Simulation summary

HBr-covered Cu$_{2}$O(111) (7.3 HBr/nm², initially bare), removal of one surface atom as H2O(g), 1.24 nm² cell | HSE06//r2SCAN+rVV10 (remark: not checked against measurements; a rebuilt layer, which a real surface needn't reach; an upper bound) | removal energy (at the easiest site found, with any ligands taken from the surface): 0.33 eV
C on Si's site with added H near the interface of SiO2 on 4H-SiC(11-20), 2.3 Å into the 4H-SiC from interface 1 | HSE06 (remark: one site in one model; its depth differs with its charge) | net spin moment (charge state +1): 0.00 μB
a-InZnO (In:Zn = 2:1), O atom (bonded to 4 In at 2.15 to 2.28 Å), defect-free, quenched sample 7 | HSE06 on r2SCAN geometries (remark: such values missed their lab check; a learned potential made the glass) | quadrupole coupling C_Q of ¹⁷O: 2.36 MHz
a-InZnO (In:Zn = 1:2), O atom (bonded to 2 In and 2 Zn at 1.98 to 2.22 Å) (the lower in coupling of 2 such), defect-free, quenched sample 7 | HSE06 on r2SCAN geometries (remark: such values missed their lab check; a learned potential made the glass) | quadrupole coupling C_Q of ¹⁷O: 2.14 MHz
POF3 adsorbed on Rh(100) | rev-vdW-DF2 (remark: this method missed its lab check on binding energies) | harmonic free energy of adsorption at 10 Pa (200 °C): 0.41 eV | harmonic free energy of adsorption at 10 Pa (300 °C): 0.67 eV | harmonic free energy of adsorption at 10 Pa (400 °C): 0.92 eV
amorphous indium gallium zinc oxide with an atomic ratio of In:Ga:Zn = 2:1:3, O atom (of a hydroxyl; neighbours Ga at 2.00 Å (which has 5 O), Zn at 2.04 Å (4 O), In at 2.35 Å (6 O); H at 0.974 Å; 0.97 Å from the defect) at interstitial H (charge +1; as a hydroxyl; nearest metals Ga at 2.4 Å, In at 2.5 Å, Zn at 2.6 Å, Zn at 2.7 Å and In at 3.2 Å), 1 eV broadening, energy scale calibrated to ZnO's measured peak | r2SCAN with half a core hole (remark: such values missed their lab check; a learned potential made the glass; includes a lasting rearrangement of the glass) | onset of the O K-edge absorption (where the cross-section reaches 0.25 Mb): 533.81 eV | centroid of the O K-edge absorption (over 528 to 548 eV): 540.35 eV | peak energy of the O K-edge absorption (1st of 4 peaks): 536.4 eV | peak energy of the O K-edge absorption (2nd of 4 peaks): 538.9 eV | peak energy of the O K-edge absorption (3rd of 4 peaks): 540.9 eV | peak energy of the O K-edge absorption (4th of 4 peaks): 543.6 eV
shorted capacitor of tetragonal (P4mm) BaTiO3 (001) between Ru(0001) electrodes, 11 cation planes thick, ending in BaO, hcp Ru strained to fit the film, single domain, planes counted from the interface that the polarization points away from | r2SCAN+rVV10 (remark: not checked against measurements; an interface reacted) | out-of-plane polar cation-anion offset in cation plane 1: 0.64 Å | out-of-plane polar cation-anion offset in cation plane 2: 0.20 Å | out-of-plane polar cation-anion offset in cation plane 3: 0.13 Å | out-of-plane polar cation-anion offset in cation plane 4: 0.15 Å | out-of-plane polar cation-anion offset in cation plane 5: 0.14 Å | out-of-plane polar cation-anion offset in cation plane 6: 0.15 Å
reaction Ni(dmap)* → Ni* + dmap* on Ni/Si-terminated NiSi(010) (axes b < a < c), dmap: 1-dimethylamino-2-propoxide | RPBE//rev-vdW-DF2 | activation barrier from the adsorbed reactant: 0.67 eV